{"compound": "monoclinic HfO2", "space_group": "P21/c", "system": "Na migration by the interstitial mechanism, path: the lowest for long-range travel within one plane, charge +1", "method": "r²SCAN", "remark": "a rival form or path lies close; not checked against measurements", "lowest principal value of the saddle's elastic dipole less the ground state's orientation average (positive if it expands the crystal) [eV]": -4.9, "middle principal value of the saddle's elastic dipole less the ground state's orientation average (positive if it expands the crystal) [eV]": 8.4, "highest principal value of the saddle's elastic dipole less the ground state's orientation average (positive if it expands the crystal) [eV]": 13.4}
{"compound": "clean TiN(100)", "system": "bis(dimethylamino)dimethylsilane adsorbed, 1.16 nm² supercell, gas pressure 10 Pa", "method": "transition-state theory on rev-vdW-DF2//r2SCAN+rVV10", "remark": "not checked against measurements", "log10 of the equilibrium fractional coverage by the intact molecule, ignoring reactions (250 °C)": -6.0}
{"compound": "SiH3 adsorbed on Ru(0001) precovered with 1.9 acac per nm²", "system": "1.59 nm² cell, acac: acetylacetonate", "method": "r2SCAN+rVV10//rev-vdW-DF2", "remark": "the same calculation in rev-vdW-DF2 missed its lab check on clean surfaces; a bond is so stretched that an adsorbate may be little more than its pieces; the clean surface's cell may differ in width", "change in adsorption energy from the clean surface (positive if weaker) [eV]": 0.24}
{"compound": "hydroxylated monoclinic ZrO2(-111), with 4.5 bridging OH per nm²", "system": "reaction O-H* + MoO2Br2 → O-MoO2Br* + HBr, 1.33 nm² cell, gas at 10 Pa", "method": "transition-state theory on rev-vdW-DF2//r2SCAN+rVV10", "remark": "this method missed its lab check on sticking probabilities; includes a rearrangement of the surface; the adsorbed molecule has a nearly broken bond; with estimated vibrations", "Arrhenius activation energy of the reaction from the adsorbed state (250 °C) [eV]": 0.40, "log10 of the rate constant of the reaction from the adsorbed state in s⁻¹ (250 °C)": 7.9}
{"compound": "H-terminated Si(111) (one H per surface Si atom)", "system": "etch step (*Si)SiI3 + HF(g) + H2O(g) → *SiH + H2O(g) + SiI3F(g) (HF breaking the last Si-Si back bond, with H2O as the proton's relay), supercell cross-section 1.15 nm²", "method": "HSE06-D3(BJ)//r2SCAN+rVV10 with a ωB97M-V cluster correction", "remark": "r2SCAN+rVV10 missed its lab check on barriers; the saddle covers only part of the step", "activation barrier (from the adsorbed state) [eV]": 2.24, "transition-state energy (relative to the separated reactants) [eV]": 1.52, "reverse barrier (from the adsorbed products) [eV]": 2.82}
{"compound": "clean W(110) surface", "system": "C atom (in C8H10O2Ru; bonded to O and Ru, and to 3 W of the surface; C-O 1.38 Å, C-Ru 2.10 Å, C-surface W 2.05 to 2.33 Å) of reacted tricarbonyl(2,3-dimethylbutadiene)ruthenium (split into C8H10O2Ru (on W) and CO (on W)), at a coverage of 0.88/nm²", "method": "PBEsol ΔSCF on r2SCAN+rVV10 geometries", "remark": "its lab check passed, but had no case like this; other products may be lower", "core-level C 1s binding energy (from the Fermi level, calibrated to one measured line) [eV]": 284.67}
{"compound": "amorphous oxide with a metal composition of In:Ga:Zn = 1:1:4", "system": "O atom (bonded to 1 In and 3 Zn; 3.06 Å from the defect) at an O vacancy holding one H (charge +1; as H on metal; the missing O was bonded to 4 Zn; nearest metals Zn at 2.0 Å, Zn at 2.0 Å, Zn at 2.0 Å, Zn at 3.0 Å and Zn at 3.4 Å)", "method": "HSE06 on r2SCAN geometries", "remark": "such values missed their lab check; a learned potential made the glass", "quadrupole coupling C_Q of ¹⁷O [MHz]": 4.69}
{"compound": "cubic NiAl", "space_group": "#221", "system": "V_Ni–V_Al complex", "method": "PBEsol + transition-state theory with r2SCAN vibrations", "remark": "the same calculation in r2SCAN missed its lab check on diffusion in compounds; its lowest form is 2 × Ni vacancy plus Ni on Al's site; a lower path may exist", "log10 of the defect's own diffusion coefficient in cm²/s at 300 °C": -15.4}
{"compound": "gas-phase ion-pair formation e⁻ + aniline → C6H6N⁺ (SMILES [NH]c1ccccc1) + H⁻ + e⁻", "method": "CCSD(T)//ωB97X-D3(BJ)", "remark": "not checked against measurements", "thermochemical threshold energy at 0 K [eV]": 11.12}
{"compound": "hexagonal Os", "space_group": "#194", "system": "unsupported Ø 1.24 nm nanowire with [0001] axial orientation, made, periodic cell containing 37 atoms", "method": "r²SCAN", "remark": "magnetic here, unlike the bulk, perhaps spuriously", "mean change in bond length on relaxing from the ideal cut [%]": -1.5, "largest distance between nuclei across the wire [Å]": 10.7}
{"compound": "low quartz (SiO2)", "system": "Si monovacancy (V_Si), charge -1, spin 1/2, about C1 symmetry, nucleus: Si with 4 O at 1.61 to 1.64 Å, 3.68 Å from the atom with the most spin", "method": "HSE", "remark": "this charge is never the stable one; the isotropic part lacks core polarization", "isotropic ²⁹Si hyperfine coupling a [MHz]": 0.75, "axial ²⁹Si hyperfine coupling b (A∥ = a + 2b) [MHz]": 0.26}
{"compound": "amorphous oxide with a metal composition of In:Ga:Zn = 1:1:2", "system": "O atom (bonded to 3 In and 1 Zn; 2.14 Å from the defect) at an O vacancy (charge +2; the missing O was bonded to 3 In and 1 Zn; nearest metals In at 2.1 Å, In at 2.2 Å, Zn at 2.4 Å, In at 2.8 Å and Zn at 3.5 Å)", "method": "r²SCAN", "remark": "such values missed their lab check; a learned potential made the glass; includes a lasting rearrangement of the glass", "quadrupole coupling C_Q of ¹⁷O [MHz]": 1.34, "field-gradient asymmetry η": 0.20}
{"compound": "Al/Al(111), single adatom at an A-type step with alternating Al and Si edge atoms", "method": "transition-state theory on RPBE with r2SCAN+rVV10's prefactor", "remark": "the same calculation in r2SCAN+rVV10 missed its lab check on barriers; the adatom is metastable, as it's lower once it enters or rearranges the surface; the added element's arrangement is assumed; only a scale, as the barrier is under 3 kT", "rate per path of hopping on the terrace (25 °C) [s⁻¹]": 3.9e+11, "rate per path of hopping on the terrace (100 °C) [s⁻¹]": 6e+11, "rate per path of hopping on the terrace (250 °C) [s⁻¹]": 9.7e+11, "rate per path of hopping on the terrace (400 °C) [s⁻¹]": 1.3e+12}
{"compound": "CHCHCCHCHC adsorbed on Si-terminated C49-TiSi2(021) (axes a < c < b)", "method": "rev-vdW-DF2", "remark": "the surface itself rearranges", "net Bader charge on the adsorbate [e]": -3.47, "work function change on adsorption (one adsorbate per 1.36 nm²) [eV]": -0.53, "highest harmonic wavenumber of the adsorbate [cm-1]": 3086}
{"compound": "InGaZnO4 (amorphous)", "system": "O atom (bonded to 1 In, 2 Ga and 1 Zn; 3.96 Å from the defect) at interstitial H (charge -1; as a hydroxyl; nearest metals Zn at 2.4 Å, Zn at 2.4 Å, Zn at 2.5 Å, In at 2.7 Å and Ga at 2.8 Å)", "method": "LAK on r2SCAN geometries", "remark": "such values missed their lab check; a learned potential made the glass; metals trap two of the electrons, and in HSE06 such forms are almost never as stable as charge +1; includes a lasting rearrangement of the glass", "quadrupole coupling C_Q of ¹⁷O [MHz]": 2.81}
{"compound": "step in which adsorbed C2H4 and adsorbed O react to give adsorbed CH2CH and adsorbed OH on Cu(111)", "method": "optB88-vdW//rev-vdW-DF2", "remark": "the same calculation in rev-vdW-DF2 missed its lab check", "activation barrier from the separately adsorbed reactants [eV]": 1.06}